Calculated properties

Formula	Case	Theory	Remark	Hf 4f7/2 binding energy (referenced to the vacuum level of the adsorbate-free surface, calibrated to one measured line) [eV]
HfO₂(-111) (monoclinic, clean surface)	surface Hf atom (bonded to 5 O, and to Cl of the adsorbate; 0.8 Å below the adsorbate-free surface's top heavy atom) beside the adsorbed product of the step TiCl3* → TiCl2* + Cl* (earlier: TiCl4 dissociates at its bond to Cl), at a coverage of 0.76/nm²	r2SCAN ΔSCF on r2SCAN+rVV10 geometries	its lab check passed, but had no case like this; its calibration, in a metal, may not carry over; the product may have lower forms; less sure for a transition metal in a compound	21.60